DFT results

Within PBEsol + Kubo-Greenwood, randomly placed interstitial F atoms in Ta (Im-3m) (12.0 per 100 lattice sites, atoms at rest, averaged over directions) (remark: not checked against measurements; not fully relaxed) is found to have a residual electrical resistivity of 72.9 μΩ cm and a residual electrical resistivity normalized by defect concentration of 6.1 μΩ cm per % of sites.
Within r2SCAN + Kubo-Greenwood on PBEsol geometries, Ta randomly substituted for W in W (tungsten) (Im-3m, cubic) (6.0 defects per 100 lattice sites, static lattice, directionally averaged) (remark: the extrapolation to zero broadening is over 20% unsure; spin-orbit coupling, which is left out, would probably raise it) is found to have a residual electrical resistivity of 1.8 μΩ cm and a residual electrical resistivity normalized by defect concentration of 0.30 μΩ cm per % of sites.
Within r2SCAN + Kubo-Greenwood on PBEsol geometries, Ta randomly substituted for Mo in Mo (molybdenum) (Im-3m, cubic) (6.0 defects per 100 lattice sites, static lattice, directionally averaged) (remark: spin-orbit coupling, which is left out, would probably raise it) is found to have a residual electrical resistivity of 2.6 μΩ cm and a residual electrical resistivity normalized by defect concentration of 0.43 μΩ cm per % of sites.
Within LDA + Kubo-Greenwood on PBEsol geometries, randomly placed I atoms on Al sites in Al (Fm-3m) (2.9 per 100 lattice sites, atoms at rest, averaged over directions) (remark: many defects may have changed form on relaxing; a cell changed shape, which a film might not allow) is found to have a residual electrical resistivity of 9.6 μΩ cm and a residual electrical resistivity normalized by defect concentration of 3.3 μΩ cm per % of sites.
S randomly substituted for Si in NiSi (nickel monosilicide) (Pnma, orthorhombic) (6% of Si sites, equivalent to 3.1 per 100 total lattice sites, no thermal vibrations, isotropic average) was studied in LDA + Kubo-Greenwood on PBEsol geometries, where its residual electrical resistivity equals 36.7 μΩ cm and its residual electrical resistivity normalized by defect concentration equals 12 μΩ cm per % of sites.
Within r2SCAN + Kubo-Greenwood on PBEsol geometries, C atoms dispersed at random in the lattice interstices of CoSi2 (cobalt disilicide) (Fm-3m, cubic) (12.1 per 100 lattice sites, begun on the site that a DFT search chose, begun with parallel moments, atoms at rest, averaged over directions, two spin channels in parallel) (remark: not checked against measurements; the interstitials may not be on their most stable site; another site could change it twofold or more; many defects may have changed form on relaxing; some light atoms bonded to each other; not fully relaxed; this functional tends to overestimate metals' moments) is found to have a residual electrical resistivity of 150 μΩ cm and a residual electrical resistivity normalized by defect concentration of 12 μΩ cm per % of sites.
Nb randomly substituted for Ir in Ir (iridium) (Fm-3m, cubic) (5.8 defects per 100 lattice sites, static lattice, directionally averaged) was studied in r2SCAN + Kubo-Greenwood on PBEsol geometries (remark: spin-orbit coupling, which is left out, would probably raise it), where its residual electrical resistivity equals 17.1 μΩ cm and its residual electrical resistivity normalized by defect concentration equals 3.0 μΩ cm per % of sites.
F randomly substituted for Cu in Cu (copper) (Fm-3m, cubic) (2.9 defects per 100 lattice sites, static lattice, directionally averaged) was studied in PBEsol + Kubo-Greenwood (remark: many defects may have changed form on relaxing), where its residual electrical resistivity equals 11.4 μΩ cm and its residual electrical resistivity normalized by defect concentration equals 4.0 μΩ cm per % of sites.
Zr randomly substituted for Al in CuAl2 (copper dialuminide) (I4/mcm, tetragonal) (4% of Al sites, equivalent to 2.9 per 100 total lattice sites, no thermal vibrations, isotropic average) was studied in LDA + Kubo-Greenwood on PBEsol geometries (remark: many defects may have changed form on relaxing), where its residual electrical resistivity equals 30.2 μΩ cm and its residual electrical resistivity normalized by defect concentration equals 11 μΩ cm per % of sites.
Within LDA + Kubo-Greenwood on PBEsol geometries, Cl randomly substituted for Si in TiSi2 (titanium disilicide) (Fddd, orthorhombic) (9% of Si sites, equivalent to 6.2 per 100 total lattice sites, no thermal vibrations, isotropic average) is found to have a residual electrical resistivity of 102 μΩ cm and a residual electrical resistivity normalized by defect concentration of 16 μΩ cm per % of sites.
Randomly placed Pt atoms on Rh sites in Rh (Fm-3m) (25.0 per 100 lattice sites, atoms at rest, averaged over directions) was studied in r2SCAN + Kubo-Greenwood on PBEsol geometries (remark: spin-orbit coupling, which is left out, would probably raise it), where its residual electrical resistivity equals 4.0 μΩ cm and its residual electrical resistivity normalized by defect concentration equals 0.16 μΩ cm per % of sites.